GLLB-SC predicts that AlGa2InO6 [P-3m1] (+0.5% biaxial strain in the (0001) plane) (remark: doubtful) has a hole mass (harmonic mean over directions) of 2.107 m_e.
GGA-PBE gives Ge2HfO8Zr [Pmmm] a hole mass (harmonic mean over directions) of 2.082 m_e.
SCAN predicts that Al4SSeTe2 [P3m1] (on the lattice of Ga4Te2SeS) has a hole mass (harmonic mean over directions) of 0.349 m_e.
PBE+D3(BJ) predicts that In3AlPAs3 [R3m] (+1.5% biaxial strain in the (0001) plane) has a hole mass (harmonic mean over directions) of 0.080 m_e.
DFT-LDA gives AlInP2 [P3m1] a hole mass (harmonic mean over directions) of 0.297 m_e, a shear modulus (Hill average) of 39.35 GPa, a Young's modulus (Hill average) of 101.2 GPa, an elastic constant C11 of 134.9 GPa and an elastic constant C12 of 55.37 GPa.
TASK gives GeSe6Sn2 [P-31m] a hole mass (harmonic mean over directions) of 0.434 m_e.
GGA-PBEsol predicts that CCuNSe [R3m] (on the lattice of CuCNS) has a hole mass (harmonic mean over directions) of 0.389 m_e.
GLLB-SC predicts that AlAs3Ga2 [Imm2] (+2% biaxial strain in the (001) plane) has a hole mass (harmonic mean over directions) of 0.155 m_e.
GGA-PBE predicts that Cs2GeSnCl6 [P4/mmm] has a hole mass (harmonic mean over directions) of 0.104 m_e.
r2SCAN meta-GGA predicts that O6Pb2Ti [C222] (remark: doubtful) has a hole mass (harmonic mean over directions) of 8.408 m_e.
GGA-PBE gives cubic MoO6Sr2Zn (at 4.5 GPa) (remark: doubtful) a hole mass (harmonic mean over directions) of 0.704 m_e.
GGA-PBE predicts that AlGa3In2N6 [Cm] has a hole mass (harmonic mean over directions) of 0.344 m_e.